First-principles data

formula, system, functional, remark, result
interstitial H near the β-Ga2O3(010)/a-SiO2 interface, "on the a-SiO2 side, 3.4 Å from interface 1, bonds: 1 O at charge +1, 1 Si at charge -1", HISS, one site in one model; its depth differs with its charge; the same calculation in HSE06 missed its lab check, E(+1/-1) − EV(β-Ga2O3) 5.02 eV
amorphous In-Ga-Zn oxide (In:Ga:Zn = 5:1:6), "In atom (bonded to 5 O at 2.07 to 2.29 Å), defect-free, quenched sample 5", LAK on r2SCAN geometries, "such values missed their lab check, which had only other elements; a learned potential made the glass", ¹¹⁵In NMR quadrupolar coupling parameter C_Q -241 MHz